DFT results

We ran MACE-MPA-0 (machine-learned potential) on the (11-20) surface of TaSiC2 (space group R3m) (8.0 Å film) and found that its surface energy is 1.69 J/m². We ran GGA-PBE on the Ta₂VC₃(110) surface (space group I4/mmm) (4.4 Å film) and found that its surface energy is 1.63 J/m². We ran GGA-PBEsol on a neutral tin-on-germanium antisite defect (Sn_{Ge}) (site 1 of 3) in SnGe₃Si₂N₈ (space group Pm) (42-atom cell) and found that its mean outward shift of the defect site's first shell of neighbours is 0.148 Å and its largest shift of a host atom is 0.296 Å. When the TiSiO₄(110) surface (space group I4₁md) (8.8 Å film) is calculated with revPBE (remark: doubtful: it includes the strain energy of another functional's geometry), the surface energy is 0.47 J/m². We ran GGA-PBEsol on the CdHgAsI(11-20) surface (space group R3m) (4.6 Å film) and found that its ionization energy is 5.50 eV. We ran GGA-PBE on a 2D form of VS₂ (space group P-3m1) (4 layers) and found that its work function is 5.51 eV. When a neutral Sn vacancy (site 1 of 3) in Sn3Ge5 (space group P3m1) (32-atom cell) is calculated with r2SCAN+rVV10 (remark: doubtful), the net spin moment of the cell is 0.269 μB and the largest spin moment on one atom is 0.031 μB. When the (100) surface of Sc4O3Se2S (space group C2) (17.5 Å film) is calculated with GGA-PBE (remark: doubtful: the cells may differ in a second way, such as a distortion that only some of them made, so their differences needn't come from the stated change), the electron affinity is 3.25 eV. We ran GGA-PBEsol on SnGeTe₂ (space group Cm) and found that its volume is 28.3 Å³ per atom. We ran PET-MAD-S 1.6 (machine-learned potential) on a bromine substitutional on sulfur (Br_{S}) (site 1 of 3) in Mo₄S₃Te₅ (space group Pm) (1 in 6) (remark: doubtful: it includes the strain energy of another functional's geometry) and found that its substitution energy is 1.25 eV. We ran rSCAN on a neutral native oxygen interstitial (Oᵢ) in NaLiO (space group P6₃/mmc) (24-atom cell, from the pure elements) (remark: doubtful: it includes the strain energy of another functional's geometry) and found that its formation energy is -0.71 eV. We ran WC on the gamma-CsPbI₃(010) surface (9.8 Å film) (remark: doubtful: it includes the strain energy of another functional's geometry) and found that its surface energy is 0.19 J/m². When a nitrogen substitutional on sulfur (N_{S}) (site 7 of 7) in Sn₄S₇Se (space group Pm) (1 in 14) is calculated with MACE-MPA-0+D3(BJ) (machine-learned potential), the substitution energy is 2.71 eV. We ran Stillinger-Weber (force field) on Cd₂Hg₃Se₂Te₃ (space group Cm) and found that its volume is 31.3 Å³ per atom. We ran TPSS on the neutral nitrogen vacancy (V_{N}) (site 2 of 2) in TaNbN (space group P31m) (27-atom cell) and found that its density of states within about 0.4 eV of the Fermi level is 0.460 states/eV per atom. We ran r²SCAN on MnCo2Pd (space group P4mm) and found that its magnetic moment is 1.95 μB per atom. When neutral lithium in an interstitial position (Liᵢ) in In₃AlO₆ (space group R3) (40-atom cell, from the pure elements) is calculated with r²SCAN (remark: doubtful: it includes the strain energy of another functional's geometry), the formation energy is 0.21 eV. We ran GGA-PBEsol on the CrB-type HfNi(010) surface (19.4 Å film) and found that its work function is 3.94 eV. When the neutral lithium vacancy (V_{Li}) in LiHS (space group Ama2) (48-atom cell, from the pure elements) is calculated with GGA-PBEsol, the formation energy is 3.68 eV. When a gallium substitutional on titanium (Ga_{Ti}) in Mg₂TiGeO₆ (space group R3) (1 in 4) is calculated with PBE+U, the net spin moment of the cell is 1 μB and the largest spin moment on one atom is 0.091 μB. We ran PBE+D3 on Bi4Se3S2Te (space group Cm) and found that its volume is 29.1 Å³ per atom. When the Ti₂GaAl(110) surface (space group Pmmm) (6.9 Å film) is calculated with GGA-PBEsol, the work function is 4.36 eV. When WGeSi (space group I4mm) is calculated with GGA-PBEsol, the elastic Debye temperature is 526.4 K. When a silicon substitutional on phosphorus (Si_{P}) in a sheet of Fe₂PCl (25% Si) is calculated with GGA-PBEsol, the density of states within about 0.4 eV of the Fermi level is 0.740 states/eV per atom and the spin polarisation near the Fermi level is -14.87 %. When a neutral N vacancy in wurtzite GaN (space group P63mc) (36-atom cell) is calculated with GGA-PBE, the mean outward shift of the defect site's first shell of neighbours is -0.046 Å and the largest shift of a host atom is 0.049 Å. When Ba₂HfPbO₆ (space group P4/mmm) is calculated with GGA-PBEsol, the lattice constant a is 4.220 Å, the lattice constant c is 8.420 Å, the density is 8.377 g/cm³, the mean distance to the nearest neighbour is 2.260 Å and the mean distance from Hf to its 6 nearest neighbours is 2.087 Å. When In₂Au₃Sb₅ (space group R3m) is calculated with GGA-PBEsol, the density of states within about 0.2 eV of the Fermi level is 0.591 states/eV per atom. We ran r²SCAN on the Cd₃Hg₂SeTe₄(100) surface (space group I-4m2) (7.0 Å film) and found that its electron affinity is 4.09 eV. When a bromine substitutional on selenium (Br_{Se}) (site 2 of 3) in Zr₂SSe₃ (space group P3m1) (1 in 12) is calculated with rev-vdW-DF2 (remark: doubtful), the net spin moment of the cell is 0.321 μB and the largest spin moment on one atom is 0.050 μB. When a 2D form of HfZrS₄ (space group C2/m) (1 layer) is calculated with HSE06@PBE, the ionization energy is 6.91 eV. We ran PBE+D3(BJ) on a 2D form of ZrSn₂S₆ (space group C2/m) (2 layers) and found that its electron effective mass is 1.24 electron masses. When the (11-20) surface of Mg2Zn3S5 (space group R3m) (5.8 Å film) is calculated with r²SCAN (remark: doubtful: it includes the strain energy of another functional's geometry), the surface energy is 0.60 J/m².